When a C atom (bonded to 2 F and C, and to Ru of the surface) of intact adsorbed hexafluorobutadiene on Ru(0001), with a quarter layer of O in hcp hollows (2×2) (coverage 0.99 per nm²) is calculated with r2SCAN ΔSCF on r2SCAN+rVV10 geometries (remark: its lab check passed, but had no case like this; at best metastable, as a reacted form is lower; a bond of the surface opens), the core-level C 1s binding energy (from the Fermi level, calibrated to one measured line) is 287.34 eV. When a C atom (in a molecule with no bond to the surface; bonded to 3 H and C; one of 3 alike) of intact adsorbed dicobalt hexacarbonyl tert-butylacetylene on CH3-terminated amorphous SiO2 (4.1 Si-CH3 nm⁻²) (0.69 nm⁻² coverage) is calculated with PBEsol ΔSCF on r2SCAN+rVV10 geometries (remark: its lab check passed, but had no case like this; one small patch, and a learned potential made the glass), the core-level C 1s binding energy (from the vacuum level of the adsorbate-free surface, calibrated to one measured line) is 289.39 eV. We ran PBEsol ΔSCF on r2SCAN+rVV10 geometries on a C atom (bonded to 3 H and C) of intact adsorbed EtOH on bare InP(110) (coverage 0.68 per nm²) (remark: its lab check passed, but had no case like this) and found that its core-level C 1s binding energy (from the vacuum level of the adsorbate-free surface, calibrated to one measured line) is 290.20 eV. When a C atom (in C4H11NSi; bonded to 2 H, N and C) of the adsorbed product of the step N-SiH2(NEt2)* + H → N-SiH2(NEtCHMe)* + H2 (earlier: SiH2(NEt2)2 binds at N-H and loses NEt2 as HNEt2) on (0001)-oriented β-Si3N4 with surface concentrations of 6.0 × 10¹⁴ NH2/cm² and 6.0 × 10¹⁴ NH/cm² (0.67 nm⁻² coverage) is calculated with r2SCAN ΔSCF on r2SCAN+rVV10 geometries (remark: its lab check passed, but had no case like this; the product may have lower forms), the core-level C 1s binding energy (from the vacuum level of the adsorbate-free surface, calibrated to one measured line) is 290.05 eV. When a C atom (bonded to O and 2 C, and to Ni of the surface; one of 2 alike) of intact adsorbed hexafluoroacetylacetone (enol) on clean (110) surface of NiAl (1.08 nm⁻² coverage) is calculated with PBEsol ΔSCF on r2SCAN+rVV10 geometries (remark: its lab check passed, but had no case like this), the core-level C 1s binding energy (from the Fermi level, calibrated to one measured line) is 286.00 eV. We ran RPBE ΔSCF on r2SCAN+rVV10 geometries on a C atom (in C4F3; bonded to 2 C, and to Ru of the surface) of reacted hexafluorobutadiene (split into 3 × F (on Al and Ru) and C4F3 (on Al and Ru)) on clean (110) surface of RuAl (1.00 nm⁻² coverage) (remark: its lab check passed, but had no case like this; other products may be lower) and found that its core-level C 1s binding energy (from the Fermi level, calibrated to one measured line) is 284.27 eV. We ran PBEsol ΔSCF on r2SCAN+rVV10 geometries on a C atom (bonded to 3 H and N; one of 4 alike) of intact adsorbed SiMe2(NMe2)2 on bare alpha-Al2O3 (0001) (0.73 nm⁻² coverage) (remark: its lab check passed, but had no case like this; at best metastable, as a reacted form is lower) and found that its core-level C 1s binding energy (from the vacuum level of the adsorbate-free surface, calibrated to one measured line) is 291.35 eV. When a C atom (in C3H3N2; bonded to 2 N, and to 2 Mo of the surface) of reacted imidazole (split into C3H3N2 (on Mo) and H (on Mo)) on half-monolayer (2×1) phase of O in triply coordinated sites on Mo(110) (0.89 nm⁻² coverage) is calculated with PBEsol ΔSCF on r2SCAN+rVV10 geometries (remark: its lab check passed, but had no case like this; other products may be lower), the core-level C 1s binding energy (from the Fermi level, calibrated to one measured line) is 285.32 eV.